Computed values

TiGeO₄ [P2₁/c, No. 14] (-4.5% axial strain in the [100] direction) was studied in PBEsol, where its theoretical E_gap equals 1.64 eV. Within WC, PbCaF₄ [R3̄m, No. 166] is found to have a theoretical E_gap of 4.54 eV.